{"compound": "Zr4CsSi4Te4", "space_group": "Cmmm, #65", "method": "r2SCAN+rVV10", "volume [Å³ per atom]": 26.8}
{"compound": "GaY2Si", "space_group": "P21/m, #11", "method": "r²SCAN", "density [g/cm³]": 5.02, "energy above competing phases [meV/atom]": -16, "cohesive energy [eV/atom]": 4.79, "states at Fermi level [per eV per atom]": 0.37}